GGA-PBEsol run on RuNi5 [Amm2], +3.6% isotropic strain within the (010) plane finished: longest center-to-vertex distance in the Ni coordination polyhedron = 2.615 Å, lattice strain Δd/d_0 of the (010) planes = -2.505 %
r²SCAN run on Ru2PtPdNi4 [Pmm2], -1% biaxial strain in the (010) plane finished: longest center-to-vertex distance in the Ni coordination polyhedron = 2.700 Å, lattice strain Δd/d_0 of the (010) planes = 1.210 %